DFT results

Crystal  Space group  System  Theory  Calculated E_g [eV]
tetragonal PdSn2SrZn  P4/nmm, #129  (100) face, 9.1 Å thick layer  hybrid DFT (HSE06)  0.00